{"compound": "LiPd5Tl2 intermetallic", "space_group": "I4/mmm", "method": "r²SCAN", "imaginary dielectric function ε2 (interband only) at 3 eV": 9.6, "imaginary dielectric function ε2 (interband only) at 5 eV": 5.1}
{"compound": "lanthanum bismuth selenide (La4BiSe3)", "space_group": "Pmmm", "method": "r2SCAN+rVV10", "mean Bader atomic volume of lanthanum [Å3]": 24.1, "mean Bader atomic volume of bismuth [Å3]": 42.8, "mean Bader atomic volume of selenium [Å3]": 34.2}
{"compound": "C38H38O4", "space_group": "P-1", "method": "HSE06", "theoretical bandgap [eV]": 3.85}
{"compound": "BaVAs2O8", "space_group": "P21/c", "method": "r2SCAN+U", "conduction-band effective mass [m₀]": 32.00}
{"compound": "Y2Pt2Au intermetallic", "space_group": "P4/mbm", "method": "r²SCAN", "average net Bader charge per Y atom [e]": 1.82, "average net Bader charge per Pt atom [e]": -1.44, "average net Bader charge per Au atom [e]": -0.76}
{"compound": "thallium aluminum chromium selenide (Tl3AlCr2Se6)", "space_group": "C2/m", "method": "r²SCAN", "formation energy per atom [eV atom⁻¹]": -0.74}
{"compound": "Cu2TeBr", "space_group": "P4mm", "method": "r2SCAN+rVV10", "formation energy per atom [eV atom⁻¹]": -0.20}
{"compound": "lanthanum gold indium telluride (La2AuInTe5)", "space_group": "Cmc21", "method": "r2SCAN+rVV10", "5d-projected electron count per La site in the occupied bands": 1.9, "4f-projected electron count per La site in the occupied bands": 0.2, "lanthanum 4f band centre (filled states only, valence band top at zero) [eV]": -1.50, "5d-projected electron count per Au site in the occupied bands": 9.7, "gold 5d band centre (filled states only, valence band top at zero) [eV]": -4.37, "5s-projected electron count per In site in the occupied bands": 1.1}
{"compound": "CoZnIn intermetallic", "space_group": "Pmmm", "method": "r²SCAN", "formation energy per atom [eV atom⁻¹]": 0.04}
{"compound": "SrAg2Au3", "space_group": "Cmcm", "method": "r²SCAN", "formation energy per atom [eV atom⁻¹]": -0.36}
{"compound": "PbCoHBP2O9", "space_group": "P-1", "method": "r2SCAN+U", "electric field gradient Vzz at H [×10²¹ V/m²]": 4.23, "(Vxx − Vyy)/Vzz at the H site": 0.11, "magnitude of CQ(H) [MHz]": 0.292, "highest H NQR frequency [MHz]": 0.227, "electric field gradient Vzz at B [×10²¹ V/m²]": 0.47, "(Vxx − Vyy)/Vzz at the B site": 0.68}
{"compound": "Mg4Ag2Au intermetallic", "space_group": "R-3m", "method": "r²SCAN", "formation energy per atom [eV atom⁻¹]": -0.27}
{"compound": "cobalt sulfate", "space_group": "F-43m", "method": "r2SCAN+U", "density of states effective mass for electrons [m₀]": 8.2, "effective density of states for electrons at room temperature [cm^-3]": 5.9e+20, "CB1–CB2 separation within the CBM spin channel [eV]": 0.00, "hole eff. mass [m₀]": 3.2, "density of states effective mass of holes [m₀]": 3.6, "effective density of states at the valence band edge at room temperature [cm^-3]": 1.7e+20}
{"compound": "lithium neptunium molybdenum oxide (LiNpMo2O8)", "space_group": "C2", "method": "r2SCAN+U", "6d-projected electron count per Np site in the occupied bands": 1.1, "neptunium 6d band centre (filled states only, valence band top at zero) [eV]": -5.68, "5f-projected electron count per Np site in the occupied bands": 4.1, "neptunium 5f band centre (filled states only, valence band top at zero) [eV]": -0.24, "4d-projected electron count per Mo site in the occupied bands": 3.4, "molybdenum 4d band centre (filled states only, valence band top at zero) [eV]": -6.39}
{"compound": "VIr2Pd intermetallic", "space_group": "Ama2", "method": "r²SCAN", "electronic density of states N(EF) with SO coupling [per eV per atom]": 0.70}
{"compound": "Zr9Pd11 intermetallic", "space_group": "I4/m", "method": "r²SCAN", "electronic DOS at the Fermi energy [per eV per atom]": 0.70}
{"compound": "(H3O)In(HPO3)2", "space_group": "P63mc", "method": "r2SCAN+rVV10 shifted to the HSE06 gap", "direct absorption onset at α = 1 μm⁻¹ [eV]": 6.95, "theoretical offset of the absorption onset above the band gap [eV]": 1.03, "direct absorption onset at α = 10 μm⁻¹ [eV]": 7.30, "α_direct at λ = 589 nm [per μm]": 0.00, "photovoltaic efficiency limit of a 0.5 μm film from direct optical transitions [%]": 0.0}
{"compound": "Y3Zn3Ga2 intermetallic", "space_group": "Cmcm", "method": "r²SCAN", "4p-projected electron count per Ga site in the occupied bands": 3.0, "gallium 4p band centre (filled states only, Fermi level at zero) [eV]": -2.31}
{"compound": "sodium magnesium copper hydride (Na2MgCuH5)", "space_group": "Cmc21", "method": "r²SCAN", "conduction-band effective mass [m₀]": 1.60}
{"compound": "SnGeSiO6", "space_group": "P312", "method": "r²SCAN", "shear modulus G [GPa]": 144, "Young's modulus (Y) [GPa]": 362, "Poisson coefficient": 0.26, "mass density [g/cm3]": 6.06, "bulk modulus under hydrostatic loading [GPa]": 245, "universal anisotropy index A^U": 0.15}
{"compound": "rubidium americium telluride (RbAmTe2)", "space_group": "R-3m", "method": "r2SCAN+rVV10", "electronic density of states N(EF) with SO coupling [per eV per atom]": 0.78}
{"compound": "manganese titanium oxide (MnTi3O8)", "space_group": "P63mc", "method": "r2SCAN+U", "shear modulus G [GPa]": 79.0, "Young's modulus (Y) [GPa]": 202, "Poisson coefficient": 0.28, "mass density [g/cm3]": 4.11, "bulk modulus under hydrostatic loading [GPa]": 145, "universal anisotropy index A^U": 0.43}
{"compound": "LaFe5 intermetallic", "space_group": "P6/mmm", "method": "r²SCAN", "distance between nearest iron atoms [Å]": 2.49, "dNN(La–Fe) [Å]": 3.06}
{"compound": "LaHfRh intermetallic", "space_group": "P4/nmm", "method": "r²SCAN", "spectral position of the reflectivity minimum [nm]": 550, "reflectance at the dip [%]": 46}
{"compound": "cobalt manganese selenide (Co4MnSe8)", "space_group": "F-43m", "method": "r²SCAN", "logarithmic derivative of the magnetic moment with respect to volume": 0.78, "bulk modulus under hydrostatic loading [GPa]": 67.4}
{"compound": "MgRhIn2 intermetallic", "space_group": "Cmcm", "method": "r²SCAN", "electronic DOS at the Fermi energy [per eV per atom]": 0.35}
{"compound": "NbFe2Ru", "space_group": "F-43m", "method": "r²SCAN", "optical reflectivity R at 450 nm [%]": 56, "optical reflectivity R at 550 nm [%]": 55, "optical reflectivity R at 633 nm [%]": 56, "optical reflectivity R at 650 nm [%]": 57}
{"compound": "barium lanthanum sulfide (Ba2La3S6)", "space_group": "C2/m", "method": "r2SCAN+rVV10", "plasma frequency [eV]": 2.19, "root-mean-square Fermi velocity [×10⁵ m/s]": 4.30, "bulk resistivity × electron mean free path [×10⁻¹⁶ Ω m²]": 45.0, "minimum plasma energy ħω_p [eV]": 2.00, "max. plasma freq. [eV]": 2.46, "best-axis ρλ [×10⁻¹⁶ Ω m²]": 37.0}
{"compound": "lithium cerium iodide (Li2CeI6)", "space_group": "P-31m", "method": "HSE06", "theoretical direct band gap [eV]": 1.89, "theoretical band gap with SOC [eV]": 1.59, "theoretical Eg^dir (with SOC) [eV]": 1.64}
{"compound": "HfZrTiNi3PdAs4", "space_group": "Pm", "method": "r²SCAN", "electric field gradient Vzz at Hf [×10²¹ V/m²]": -8.78, "(Vxx − Vyy)/Vzz at the Hf site": 0.20, "magnitude of CQ(Hf) [MHz]": 716, "highest Hf NQR frequency [MHz]": 153, "electric field gradient Vzz at Zr [×10²¹ V/m²]": 5.65, "(Vxx − Vyy)/Vzz at the Zr site": 0.91}
{"compound": "lithium silver vanadium sulfide (Li2AgVS4)", "space_group": "P-42m", "method": "r2SCAN+rVV10", "magnitude of CQ(S) [MHz]": 6.57, "highest S NQR frequency [MHz]": 3.64}
{"compound": "AsN4S4F5", "space_group": "P21/m", "method": "r2SCAN+rVV10", "hole band mass in a direction inclined at 7° to [100] [m₀]": 1.3, "mh* along b [m₀]": 9.0, "mh at 7° to the (001) plane normal [m₀]": 10}